We ran a collision-limit estimate on ωB97M(2)//PBE0-D3(BJ) on the gas-phase reaction B(CF3)3 → B(CF3)2 + CF3 (remark: not checked against measurements) and found that its log10 of an upper bound on the high-pressure rate constant in s⁻¹ (200 °C) is -26.8, its log10 of an upper bound on the high-pressure rate constant in s⁻¹ (300 °C) is -18.6 and its log10 of an upper bound on the high-pressure rate constant in s⁻¹ (400 °C) is -12.9.
We ran B2GP-PLYP-D3(BJ)//ωB97X-D3(BJ) on the gas-phase ion-pair formation e⁻ + IrMe(CO)3 → IrMe(CO)2⁻ + CO⁺ + e⁻ (remark: not checked against measurements) and found that its thermochemical threshold energy at 0 K is 14.21 eV.
When substitutional B at the Rh site 2.3 Å below the Al/Rh-terminated RhAl(110) surface (B moves off-site on relaxation) is calculated with RPBE on rescaled rev-vdW-DF2 geometries (remark: the same calculation in rev-vdW-DF2 missed its lab check on pure metals), the substitution energy (B taken from gaseous BH3 minus 3/2 H2, Rh returned to solid Rh) is 2.56 eV and the segregation energy (from the like site 4.3 Å deep, negative if this site is favored) is -1.07 eV.
When Si on N's site in ScAl7N8 (Cm) (an ordered alloy, on the 2a site with 4 Al neighbours at a mean 1.94 Å, in the growth that favours it most, with chemical potentials relative to the elements of 0 eV for Si and -2.61 eV for N) is calculated with r2SCAN with HSE06 band edges (remark: the host itself is unstable; the chemical potentials are unsure; not checked against measurements), the formation energy with Fermi level at valence band top (charge +2) is 1.06 eV, the formation energy with Fermi level at valence band top (charge +1) is 2.58 eV, the formation energy with Fermi level at valence band top (charge 0) is 4.83 eV, the formation energy with Fermi level at valence band top (charge -1) is 7.71 eV, the formation energy with Fermi level at valence band top (charge -2) is 13.49 eV and the formation energy with Fermi level in mid gap is 4.83 eV.
When a C atom (bonded to 3 H and N; one of 3 alike) of gaseous trihydrido(trimethylamine)aluminium (AlH3(NMe3)) (isolated gas-phase molecule) is calculated with PBEsol ΔSCF on r2SCAN+rVV10 geometries (remark: its lab check passed, but lacked some of these elements), the core-level C 1s binding energy (from the vacuum level, calibrated to one measured line) is 292.10 eV and the core-level C 1s binding-energy shift (relative to C bonded to 4 H in gaseous CH4) is 1.26 eV.
When one impact of a neutral 5 eV Ar atom on C(0001) (graphite) (incidence angle 60° from the surface normal, impact parameters 1.38 and 1.31 Å to two top-layer C atoms, slab at 0 K, depth measured from the topmost host atom, positive inward) is calculated with r2SCAN molecular dynamics (remark: the total energy wasn't well conserved; one trajectory, not a mean), the kinetic energy of the projectile (at 1.3 fs) is 5.03 eV, the kinetic energy of the projectile (at 15.6 fs) is 5.00 eV, the kinetic energy of the projectile (at 28.6 fs) is 4.82 eV, the kinetic energy of the projectile (at 41.6 fs) is 4.38 eV, the kinetic energy of the projectile (at 57.2 fs) is 3.79 eV and the kinetic energy of the projectile (at 72.8 fs) is 3.54 eV.
When Ti-substituted Pca2₁ Hf₀.₅Zr₀.₅O₂, 25% of cation sites (unstressed, a single quasi-random Hf₁₂Zr₁₂Ti₈O₆₄ supercell, uniform P reversal in which polar and spacer layers trade places) is calculated with GGA-PBEsol (remark: not checked against measurements), the switching barrier is 22.6 meV per formula unit, the energy of the reversed state relative to the start, with the dopants left in place is -9.8 meV per formula unit and the spontaneous polarization (half the charge switched along c) is 46.7 μC/cm².
When Cl substituting for Si at the metastable form of the coincidence interface of tetragonal MoSi2(110) with O-terminated α-quartz SiO2(0001) (A = 1.59 nm² per solute, coincidence lattice of 9:7 surface meshes, azimuthal rotation 19°, SiO₂ strained by 4.4% and 4%) is calculated with RPBE (remark: not checked against measurements; an idealized interface, with no sites tried inside the SiO2; the partner has distorted; the clean interface may be only metastable; the solute relaxes over 1 Å off that site), the segregation energy from a substitutional site in bulk MoSi2 (negative if bound) (most stable site) is -3.98 eV.
We ran rev-vdW-DF2 on the sublimation 2 Sn(Me)3(OH)(s) → Sn2C6H20O2(g) (chain structure, space group P21, an ordered model of a disordered crystal) (remark: this method missed its lab check on differences between like compounds; this functional's sublimation energies depend on the pseudopotentials) and found that its static sublimation energy (no vibrations) is 157.3 kJ/mol and its sublimation enthalpy at 298 K is 149.3 kJ/mol.
When LiRuIn₂ (No. 225) is calculated with r2SCAN + SOC (remark: not checked against measurements), the Fermi surface area summed over both spins is 30.5 Å⁻², the mean Fermi velocity is 7.36 ×10⁵ m/s and the density of states at the Fermi level is 0.481 states/(eV atom).
We ran r2SCAN meta-GGA on glide by [100] on the (001) slip plane of cobalt monosilicide (No. 198) (interplanar spacing 1.28 Å at the slip plane) (remark: not checked against measurements; a lower, probably false magnetic state was set aside; this method probably overstates the magnetism) and found that its unstable stacking fault energy (also relaxed sideways) is 1956 mJ/m² and its fraction of the slip at the energy's maximum (also relaxed sideways) is 0.25.
We ran GGA-PBEsol on randomly distributed substitutional Ru on Ta sites in tantalum carbide (No. 225) (defect-to-lattice-site ratio 12.0:100, corresponding to 24% of the tantalum positions) and found that its density is 13.5 g/cm³ and its volume change from the perfect crystal with as many sites (uncertain by 0.5 points or more) is -2.1 %.
When a gain peak (mostly the Si-H stretch of SiH3 bonded to O; the 3rd highest in wavenumber of 3 such) in the infrared difference spectrum (after less before, reacting groups only, field normal to the surface, 20 cm-1 line width) of the step O-H* + SiH3(NiPr2) → O-SiH3* + HNiPr2 on OH-terminated amorphous SiO₂ (4.1 OH nm⁻²) (slab model with a cell area of 1.5 nm²) is calculated with r2SCAN+rVV10 (remark: not checked against measurements; one small patch, and a learned potential made the glass; the product may have lower forms), the infrared intensity gained (per cell, as that of one line of the same height) is 6.2 km/mol.
We ran GGA-PBEsol on rutile TiO2 ((001) film at -3% biaxial strain, space group P42/mnm, the ideal rutile cell's axes a ≤ b, single domain at 0 K and fixed strain) (remark: the same calculation in r2SCAN+rVV10 missed its lab check; undoped rutile TiO2 comes out much too soft) and found that its mean static permittivity is 259, its static permittivity normal to the film is 376, its static permittivity along a is 201, its static permittivity along b is 201 and its static permittivity along c is 376.
When gaseous V(OSiMe3)4 is calculated with PBE0-D3(BJ), the shortest V-O distance (centre to ligand) is 1.758 Å, the longest V-O distance (centre to ligand) is 1.782 Å, the intrinsic atomic orbital charge on the central V is 1.56 e and the Bader charge on the central V is 2.22 e.
We ran LAK on r2SCAN geometries on P6_3mc ZnO with a substitutional F_O concentration of 5.9×10²⁰ cm⁻³ (1.39% of O sites) (periodic neutral impurities, r2SCAN lattice of the undoped host, spin-orbit coupling neglected) (remark: the same calculation in HSE06 missed its lab check) and found that its Fermi level above the valence band edge is 2.264 eV, its rise of the absorption edge is 0.889 eV, its optical effective mass of the electrons is 0.401 m_e and its unscreened plasma energy is 1.42 eV.
When CH₂C on Ru(101̄1) is calculated with optB88-vdW//rev-vdW-DF2 (remark: the same calculation in rev-vdW-DF2 missed its lab check), the formation energy (against CH4(g) and H2(g)) is 1.25 eV.
When the reaction In* + NbF5(g) → [1 Nb in In's place, with 2 F adsorbed]* + InF3(g) at a top In atom (originally bonded to 5 O) on clean bixbyite In₂O₃(111) (in-plane supercell area: 1.78 nm2) is calculated with r2SCAN+rVV10 (remark: not checked against measurements), the reaction energy of the conversion is 0.38 eV.
We ran GGA-PBEsol on wurtzite AlN with Lu on 8.33% of the cation sites ((0001) film at +3% biaxial strain, one quasi-random Al44Lu4N48 cell, single domain) (remark: the same calculation in r2SCAN+rVV10 missed its lab check) and found that its piezoelectric constant d33,f of a clamped film (along its normal) is 11.26 pm/V.
When the NF + NF dissociation channel of the isolated N₂F₂ molecule (parent molecule: difluorodiazene) is calculated with r2SCAN-D4//ωB97X-D3(BJ) (remark: not checked against measurements), the bond dissociation energy at 0 K is 3.68 eV.
We ran DD-RSH-CAM on H at the O position (HO) in hafnium silicate (No. 141) (remark: the carriers may be the host's own; a further charge may be stable; this method missed its lab check) and found that its highest stable charge is 1 e and its lowest stable charge is -1 e.
We ran GGA-PBEsol on the band of the N-H stretch of weakly hydrogen-bonded NH bonded to two Si (one mode per cell) at the reacting site before the step N-MoF5* + NH3 → N-MoF4(NH2)* + HF (earlier: MoF6 binds at N-H and loses F as HF; one surface proton had also moved) on β-Si₃N₄(0001) covered with NH₂ (6.0 nm⁻²) and NH (6.0 nm⁻²) (slab model with a cell area of 1.5 nm²) (remark: such values missed their lab check in r2SCAN+rVV10) and found that its harmonic wavenumber is 3120 cm-1.
When a Zn atom (neighbours O at 1.92, 1.96, 1.99 and 2.10 Å; nearest metal Zn at 2.79 Å; 4.49 Å from the defect) at an O vacancy (charge +1; the missing O was bonded to 1 Ga and 3 Zn; nearest metals Ga at 1.5 Å, Zn at 1.9 Å, Zn at 2.2 Å, Zn at 2.3 Å and Zn at 3.4 Å) in amorphous gallium zinc oxide with an atomic Ga:Zn ratio of 1:5 is calculated with r2SCAN meta-GGA (remark: not checked against measurements; a learned potential made the glass; the isotropic part lacks core polarization; this form is never the stable one in HSE06), the isotropic ⁶⁷Zn hyperfine coupling is 8.1 MHz, the principal ⁶⁷Zn hyperfine value (smallest in size) is 6.8 MHz, the principal ⁶⁷Zn hyperfine value (middle in size) is 7.2 MHz and the principal ⁶⁷Zn hyperfine value (largest in size) is 10.3 MHz.
When polar orthorhombic (Pca21) ZrO2 with Lu on 6.25% of the cation sites and compensating vacancies on 1.56% of the O sites ((111) film at +2% biaxial strain, one quasi-random Zr30Lu2O63 cell) is calculated with DFT-LDA (remark: not checked against measurements), the lattice constant a is 5.250 Å, the lattice constant b is 5.065 Å and the lattice constant c is 5.088 Å.
When the reaction Si(OH)(OtBu)3 → Si(OtBu)3* + OH* (Si(OH)(OtBu)3 = tris(tert-butoxy)(hydroxy)silane) on Mo(110) (clean surface) (1.12 nm² periodic slab model) is calculated with optB88-vdW//r2SCAN+rVV10 (remark: r2SCAN+rVV10 missed its lab check on barriers; crowded by its periodic images), the transition-state energy (relative to the separated reactants) is -1.72 eV.
When splitting of CH₃CCCCH₃* into CH₃CC* + CH₃C* on the mixed aluminum/nickel-terminated NiAl(110) surface is calculated with r2SCAN+rVV10//rev-vdW-DF2 (remark: the same calculation in rev-vdW-DF2 missed its lab check), the activation barrier from the adsorbed reactant is 1.31 eV.
When an In atom (bonded to 6 O; 2.60 Å from the defect) at an O vacancy holding two H (charge +2; as one H on metal and a hydroxyl; the missing O was bonded to 2 Ga and 1 Zn; nearest metals Ga at 1.8 Å, Ga at 1.9 Å, Zn at 2.5 Å, Zn at 3.9 Å and Ga at 3.9 Å) in amorphous InGaZnO4 is calculated with LAK on r2SCAN geometries (remark: such values missed their lab check, which had only other elements; a learned potential made the glass), the quadrupole coupling C_Q of ¹¹⁵In is -177 MHz.
We ran transition-state theory on r2SCAN+rVV10 on the reaction HfCpCl3 → Hf(C5H5)Cl2* + Cl* (HfCpCl3 = trichloro(cyclopentadienyl)hafnium) at a full inhibitor layer of acetylacetone (enol) (bound by Hacac → C5H7O2* + ½ H2; 2.7 per nm²) on bare W(110) (1.48 nm² cell, gas at 10 Pa) (remark: not checked against measurements; from a constrained structure, not a true saddle; the product can fall back, so it assumes a further step that takes 1 s; with estimated vibrations) and found that its log10 of the net rate per site in s⁻¹, ignoring competing reactions (150 °C) is -27.7, its log10 of the net rate per site in s⁻¹, ignoring competing reactions (250 °C) is -25.3 and its log10 of the net rate per site in s⁻¹, ignoring competing reactions (350 °C) is -23.6.
When Dy-doped rutile TiO₂ with 2 Dy replacing Ti and 1 O vacancy per 16 formula units (relaxed to zero stress, lowest-energy configuration sampled, SG P1) is calculated with r2SCAN+rVV10 (remark: not checked against measurements; the rutile cell is partly reconstructed; the rutile cell can't hold a distortion that may lower it), the mean bond length of Ti is 1.930 Å, the shortest bond of Ti is 1.760 Å, the effective coordination number of Ti is 5.3, the largest displacement of Ti from its ideal site is 0.49 Å, the mean bond length of Dy is 2.233 Å and the shortest bond of Dy is 2.157 Å.
When the electron-attachment-induced cleavage of vapor-phase GeClI₂ into neutral GeClI and the atomic iodine anion is calculated with B2GP-PLYP-D3(BJ)//ωB97X-D3(BJ) (remark: not checked against measurements), the thermochemical threshold energy at 0 K is -1.92 eV.
We ran RPBE on PBEsol geometries on the 60° dislocation with Burgers vector 1/2⟨110⟩ in iridium (No. 225) (slip vector 1/2⟨110⟩ on (111), line sense along ⟨110⟩, dipole configuration with 24 Å between the two cores) (remark: not checked against measurements) and found that its line energy (core and elastic parts) is 1.889 eV/Å.
We ran PBEsol on HSE06 geometries on an interstitial vanadium atom in silicon-I (q = +2, S = 3/2, approximately Td symmetry) and found that its net spin on all the Si atoms is 1.32 electrons and its net spin on all the V atoms is 1.68 electrons.